First-principles data

PBEsol run on trigonal GeMgO6Te (space group P312, trigonal) finished: effective mass of electrons = 0.35 m_e
r2SCAN run on tetragonal AsCs2Mg2P (space group P4mm, tetragonal) finished: effective mass of electrons = 0.44 m_e
r2SCAN run on rhombohedral Pb2S3SeZn2 (space group R3m, rhombohedral) finished: effective mass of electrons = 0.80 m_e
PBEsol run on triclinic P4RuSn4 (space group P1, triclinic) finished: effective mass of electrons = 0.22 m_e
r2SCAN run on Rb3HCl2 (space group P-3m1) finished: effective mass of electrons = 0.48 m_e
AK13 run on Na2In2Se3Te (space group C2) finished: effective mass of electrons = 0.86 m_e
PBEsol run on orthorhombic Ag2GeS4Si (space group Fmm2, orthorhombic) finished: effective mass of electrons = 0.38 m_e
r2SCAN run on tetragonal CuOSeY (space group P4/nmm, tetragonal) finished: effective mass of electrons = 0.28 m_e